According to r²SCAN+rVV10, the reaction C3H9OSi* + H* → C3H10OSi at a full inhibitor layer of (dimethylamino)trimethylsilane (bound by SiMe3(NMe2) + H* → SiC3H9* + C2H7N; 2.5 per nm²) on (101) surface of α-cristobalite SiO2 with 4.9 single Si-OH groups per nm² (1.63 nm² supercell) (remark: this method missed its lab check on layers' densities and losses) has a reaction energy (to the separated products) of 5.28 eV.